Computed values

SiH<sub>3</sub>OC(CH<sub>3</sub>)(CHC(CH<sub>3</sub>)(O)) on the Co/Si-terminated CoSi(100) surface | detailed balance with unit sticking on r2SCAN+rVV10//rev-vdW-DF2 (remark: the same calculation in rev-vdW-DF2 missed its lab check on binding energies; a lower, chelated state may have been missed; the slab's lower magnetic state isn't used) | log10 of the desorption rate constant in s⁻¹ (200 °C): -15.0 | log10 of the desorption rate constant in s⁻¹ (300 °C): -8.9 | log10 of the desorption rate constant in s⁻¹ (400 °C): -4.7
H<sub>3</sub>PO<sub>4</sub>-mediated Sn–O bond scission in aqueous Sn(OH)<sub>3</sub>-OSn(OH)<sub>2</sub>CH<sub>3</sub> (a molecular model of a tin-oxo photoresist), 3 additional explicit water molecules, 1 M etchant, alternative to the lowest pathway found, incoming group binds to the metal first | r2SCAN-D4/SMD//B3LYP-D4 (remark: this method missed its lab check; rough, as a constrained structure stands in for a saddle; the metal has fewer neighbors than in many solids, so may react far more easily than its film; the metal may hold too few waters; ωB97M-V's barriers on metals are below measured ones; forms with a further bridge, which can be much lower, were left out) | Gibbs energy barrier at 25 °C (largest rise from the reactants or any minimum reached first): 51.0 kJ/mol
β-Si3N4(0001) with 6.0 NH2 and 6.0 NH per nm², C atom (in C9H24HfN3; bonded to 3 H and C; one of 3 alike) of the adsorbed product of the step N-H* + Hf(NEtMe)4 → N-Hf(NEtMe)3* + HNEtMe, coverage 0.67 per nm² | r2SCAN ΔSCF on r2SCAN+rVV10 geometries (remark: not checked against measurements; the product may have lower forms) | core-level C 1s binding-energy shift (relative to C bonded to 3 H and C in gaseous Hf(NEtMe)4): -1.40 eV | initial-state part of the C 1s shift (relative to C bonded to 3 H and C in gaseous Hf(NEtMe)4): -0.56 eV | final-state (screening) part of the C 1s shift (relative to C bonded to 3 H and C in gaseous Hf(NEtMe)4): -0.84 eV
interstitially incorporated Mg in amorphous Ta<sub>2</sub>N, optimized from starting points in the largest free-volume pockets, avg. over sites | PBEsol on r2SCAN geometries (remark: not checked against measurements; a learned potential made the glass; the glass settled further at some sites) | solution energy (against bulk Mg): 0.56 eV